First-principles data

Q: What does r²SCAN give for the Zr-Ir compound Zr2Ir in I4/mcm, #140 (relaxed using the r2SCAN functional) (remark: the lattice has imaginary phonons at 295 K in one or more functionals)?
A: The average Fermi velocity is 3.35 ×10⁵ m/s.

Q: What does r²SCAN-D4//ωB97X-D3(BJ) give for the gas-phase dissociation GeCl2Br2 → GeCl2Br + Br (remark: not checked against measurements)?
A: The energy required to break the bond at T = 0 K is 3.08 eV.

Q: What does ωB97M(2)//PBE0-D3(BJ) give for gaseous [V(NHMe)4]2 (remark: a ground state's spin is unsure)?
A: The S–T gap (positive when the singlet is lower) is 0.8 kJ mol⁻¹.

Q: What does RPBE ΔSCF on r²SCAN+rVV10 geometries give for a surface Ru atom (bonded to 9 Ru, and to W of the adsorbate; level with the adsorbate-free surface's top heavy atom; one of 2 alike) beside the adsorbed product of the step W(CO)5* → W(CO)4* + CO* (earlier: W(CO)6 dissociates at its bond to CO) on Ru(0001) (clean surface) (areal coverage of 0.99 per square nanometer) (remark: its lab check passed, but had no case like this; the product may have lower forms)?
A: The BE(Ru 3d5/2) relative to the Fermi edge with single-line experimental calibration is 279.58 eV and the Ru 3d5/2 CLS relative to the substrate component is -0.41 eV.

Q: What does HSE06 + Boltzmann transport with a constant mean free path give for lutetium rhodium carbide (LuRh3C) in Pm-3m, #221 (relaxed using the r2SCAN functional) (remark: the same calculation in r2SCAN missed its lab check; the mean Hall coefficient's sign depends on the scattering that is assumed)?
A: The weak-field ordinary Hall coefficient at 295 K is -17.4 ×10⁻¹⁰ m³/C.

Task: estimate the r²SCAN result for a Ga atom (bonded to 4 O; 3.00 Å from the defect) at an O vacancy holding one H (charge +1; as H on metal; the missing O was bonded to 4 Zn; nearest metals Zn at 1.8 Å, Zn at 2.0 Å, Zn at 2.5 Å, Zn at 3.0 Å and Ga at 3.0 Å) in a-GaZnO (Ga:Zn = 1:2) (remark: such values missed their lab check; a learned potential made the glass).
Answer: ⁷¹Ga C_Q -14.4 MHz and quadrupolar asymmetry parameter η_Q 0.85

Task: estimate the harmonic transition-state theory on RPBE//rev-vdW-DF2 result for the dissociation of adsorbed AlH2(Me-amd) into adsorbed AlH2 and adsorbed Me-amd on Cu(111) (Me-amd: N,N'-dimethylacetamidinate) (remark: DFT didn't follow the whole path; a reactant or product has no intact minimum).
Answer: log10 of the reverse rate constant in s⁻¹ at 300 °C, per site at unit coverages 10.4

Q: What does PBEsol ΔSCF on r²SCAN+rVV10 geometries give for an F atom (in C2F3O2; bonded to C; one of 3 alike) of reacted CF3COOH (split into C2F3O2 (on Ir) and H (on O)) on (2×2)-O_fcc/Ir(111) at θ_O = 0.25 (areal coverage of 0.98 per square nanometer) (remark: its lab check passed, but had no case like this; other products may be lower)?
A: The BE(F 1s) relative to the Fermi edge with single-line experimental calibration is 687.52 eV.

Q: What does ωB97M-V/SMD//B3LYP-D4 with no outer waters give for the aqueous-phase ligand exchange between [MoO2(OH)2(H2O)] and C9H7NO yielding [MoO2(C9H6NO)(OH)(H2O)] + H2O (ligand, in any protonation state: 8-hydroxyquinolinate) (remark: not checked against measurements, and ωB97M-V/SMD's mean absolute error on binding constants is 8.1 log units)?
A: The log10(K_eq) at T = 25 °C is 5.5 and the standard Gibbs free energy change for the reaction at 25 °C is -31.3 kJ mol⁻¹.

Q: What does r²SCAN+rVV10//rev-vdW-DF2 give for Mo(111) with adsorbed BHF (remark: the same calculation in rev-vdW-DF2 missed its lab check)?
A: The reaction energy to form it from the gases BH3, HF and H2 is -3.21 eV.

Q: What does r²SCAN+rVV10 give for 1T-HfS2 monolayer, free-standing, with one top-side S point vacancy and one Ta atom (remark: not checked against measurements)?
A: The through-layer migration barrier for an atom landing on the upper face, relative to its landing site is 2.35 eV and the ΔE‡ for upward passage through the sheet, relative to the landing site on the lower face is 2.79 eV.

Task: estimate the ωB97M-V//ωB97X-D3(BJ) result for gas-phase HOCO⁺ formation via e⁻ + CF3COOH → CF3 + HOCO⁺ + 2e⁻ (parent molecule: trifluoroacetic acid).
Answer: reaction threshold energy from thermochemistry at 0 K 11.89 eV

Q: What does LDA give for polar orthorhombic (Pca21) HfO2 with Gd on 6.25% of the cation sites, Ti on 3.12% of the cation sites and compensating vacancies on 1.56% of the O sites (stress-free, one quasi-random Hf29Gd2TiO63 cell) (remark: not checked against measurements)?
A: The a-axis length is 5.184 Å, the b-axis length is 5.004 Å and the unit-cell parameter c is 5.028 Å.

Task: estimate the ωB97M(2)//PBE0-D3(BJ) result for the gas-phase reaction HfCl3(OSiH3) → HfCl3 + OSiH3 (remark: not checked against measurements).
Answer: enthalpy of bond dissociation at 298 K 586.1 kJ mol⁻¹

Task: estimate the optB88-vdW//rev-vdW-DF2 result for cyclo[C(CH2CH3)(SiI2)CHCHCHCH]* → cyclo[C(CH2CH3)(SiI)CHCHCHCH]* + I* on CsCl-type RuSi(110) with mixed Ru/Si termination (remark: not checked against measurements).
Answer: reaction energy E_rxn, non-interacting separate adsorbates -0.11 eV

Task: estimate the PBE0-D3(BJ)//ωB97X-D3(BJ) result for the gas-phase dissociation SiPhF2 → SiPhF + F (remark: not checked against measurements).
Answer: energy required to break the bond at T = 0 K 5.06 eV

Task: estimate the scalar-relativistic r²SCAN result for a two-atom system of uncharged Se and Hf in free space (lowest electronic state located, positive if the negative end points away from Hf).
Answer: dipole moment with the atoms 0.8 Å apart 2.29 D, dipole moment with the atoms 0.9 Å apart -0.58 D, dipole moment with the atoms 1 Å apart -0.19 D, dipole moment with the atoms 1.1 Å apart -1.84 D, dipole moment with the atoms 1.2 Å apart -1.95 D and dipole moment with the atoms 1.3 Å apart -0.68 D

Q: What does scalar-relativistic r²SCAN give for a two-atom system of uncharged Zr and Pb in free space (spin treatment: unrestricted, state: lowest found)?
A: The twice the total spin projection (2S_z) at 1.5 Å is 2, the twice the total spin projection (2S_z) at 1.6 Å is 2, the twice the total spin projection (2S_z) at 1.8 Å is 2, the twice the total spin projection (2S_z) at 2 Å is 2, the twice the total spin projection (2S_z) at 2.4 Å is 4 and the twice the total spin projection (2S_z) at 2.6 Å is 4.

Q: What does optB86b-vdW on r²SCAN geometries give for Si-site Mg (Mg_Si) in tungsten silicide (WSi2) in I4/mmm, #139 (element-rich limits at μ_i = μ_i(pure element) or where a vacancy formation energy reaches zero, other compounds neglected) (remark: not checked against measurements; may not be converged with the cell's size)?
A: The heat of solution of bulk magnesium at the W-rich limit is 0.63 eV and the heat of solution of bulk magnesium at the Si-rich limit is 1.09 eV.

Task: estimate the transition-state theory on ωB97M-V//r²SCAN+rVV10 result for the reaction O-H* + Ru(EtCp)2 → O-Ru(EtCp)* + EtCpH (Ru(EtCp)2 = bis(ethylcyclopentadienyl)ruthenium) on amorphous Ta2O5 with 4.7 OH per nm² (1.27 nm² cell, gas at 10 Pa) (remark: not checked against measurements; one patch of a glass that a learned potential made; the slab has a lower form).
Answer: Arrhenius activation energy of the gaseous product's desorption step, 250 °C 0.85 eV and log10 of the desorption rate constant of the gaseous product in s⁻¹ at 250 °C 11.4

Task: estimate the r²SCAN result for an O atom (bonded to 3 Ga; 3.51 Å from the defect) at an O vacancy (charge +2; the missing O was bonded to 3 Ga; nearest metals Ga at 1.7 Å, Ga at 2.1 Å, Ga at 2.2 Å, Ga at 2.4 Å and Ga at 3.2 Å) in a-InGaO (In:Ga = 1:5) (remark: such values missed their lab check; a learned potential made the glass).
Answer: ¹⁷O NMR quadrupolar coupling parameter C_Q 5.76 MHz and quadrupolar asymmetry parameter η_Q 0.49

Task: estimate the HISS + transition-state theory with a kT/h prefactor result for an O vacancy near the interface of Al2O3 on In-terminated InP(001) (0.1 Å into the amorphous Al2O3 from interface 1, the upper cation-terminated (001) face of InP against Al2O3, total charge +1, reaction: H in the O vacancy → the vacancy + H on a nearby anion) (remark: one path at one site in one model; not checked against measurements).
Answer: log10(k_f/s⁻¹) with zero-point energy correction at 125 °C -5.0 and log10(k_f/s⁻¹) with zero-point energy correction at 400 °C 2.5

Q: What does PBEsol on HSE06 geometries give for F on C's site next to a vacancy of C in 4H-SiC in P63mc (4H polytype, charge 0, spin 1/2, on the quasi-cubic site of C and the quasi-cubic site of C, about C1 symmetry, nucleus: C with 4 Si at 1.86 to 1.89 Å, 1.86 Å from the atom with the most spin)?
A: The isotropic HFCC for ¹³C is 1.34 MHz, the b(¹³C) (where A∥ = a + 2b) is 3.09 MHz and the spin density integrated over the atom's Voronoi cell is 0.034 electrons.

Q: What does r²SCAN-D4//ωB97X-D3(BJ) give for the gas-phase dissociation InMe2(NH3) → InMe(NH3) + CH3 (remark: not checked against measurements)?
A: The energy required to break the bond at T = 0 K is 1.23 eV.

Q: What does PBEsol + SOC + Landauer transport give for the bcc tungsten (110) junction containing 3.5 silicon atoms per square nanometre at the interface (layers listed bottom to top, close-packed directions aligned) (remark: the same calculation in r2SCAN missed its lab check on sharp joins of pure metals; an idealized interface)?
A: The resistance-area product is 1.07 fΩ m², the average probability of electron reflection is 44.4 % and the Landauer conductance per unit cross-sectional area is 0.4153 ×10¹⁵ S/m².

Task: estimate the DD-r²SCAN result for P on Ga's site in zinc-blende GaAs in F-43m (net spin 0 μB at charge +2 and 1 μB at charge +1) (remark: such values missed their lab check).
Answer: luminescence band width at 0 K for capture of an electron by the defect with charge +2 0.14 eV and emission FWHM at 0 K for hole capture in charge state +1 0.14 eV

Task: estimate the DD-PBE0 on HSE06 geometries result for an interstitial Ge atom (Ge_i) in c-Si (charge +1, spin 1/2, about C3v symmetry, nucleus: Ge with 7 Si at 2.46 to 2.71 Å, part of the defect and with the most spin) (remark: this charge is never the stable one; probably depends on the cell's size; the isotropic part lacks core polarization).
Answer: a_iso(⁷³Ge) -2.41 MHz and ⁷³Ge axial hyperfine parameter b (defined by A∥ = a + 2b) -8.65 MHz

Q: What does optB88-vdW//rev-vdW-DF2 give for CCC* → C2* + C* on Rh(211) (remark: the same calculation in rev-vdW-DF2 missed its lab check)?
A: The E_a from the adsorbed reactant is 1.06 eV.

Task: estimate the RPBE on r²SCAN+rVV10 geometries result for the TiN/AlN/TiN stack in short circuit ((0001)-oriented wurtzite film, N-terminated (111) electrodes) (8 cation layers, mismatch taken up by straining the rock-salt TiN, abrupt interfaces, no domain walls) (remark: the same calculation in r2SCAN+rVV10 missed its lab check; an electrode reconstructed; sensitive to the k-mesh; includes any change in the interface's bonding).
Answer: change in the interfacial barrier E_C − E_F on ferroelectric switching (P away from minus toward the electrode) -0.39 eV

Task: estimate the rev-vdW-DF2 result for an ordered monolayer of the thiol C4H10S (R-SH → RS* + H*, R = butyl, H* on a surface anion) on HfO2(001) (monoclinic, clean surface) (remark: this kind of calculation missed its lab check).
Answer: most favorable packing density by energy per molecule (2.53 or 3.79) 2.53 molecules/nm²

Q: What does ωB97M-V/C-PCM//B3LYP-D4 give for OH⁻-mediated Si–O bond scission in the SiO2 model cluster Si(OSiH3)2(OH)-OSiH3 in water (associative pathway, 3 additional explicit waters, etchant concentration 1 mol/L) (remark: this method missed its lab check)?
A: The overall free-energy barrier ΔG‡ (25 °C, largest climb from the reactants or any earlier minimum) is 63.9 kJ mol⁻¹ and the log10(k_Eyring/s⁻¹) per bond at 25 °C with 1 mol/L etchant is 1.6.

Task: estimate the DD-PBE0 result for one added water molecule (whole or as two hydroxyls) in amorphous Ga-Zn oxide (Ga:Zn = 1:5) (mean over sites beside voids, Fermi level at the conduction band minimum, against water vapour) (remark: a learned potential made the glass; not checked against measurements, and a related check on crystals missed; without dispersion).
Answer: formation energy (charge 0, as two hydroxyls) -1.34 eV and formation energy (charge 0, as a whole molecule) -0.59 eV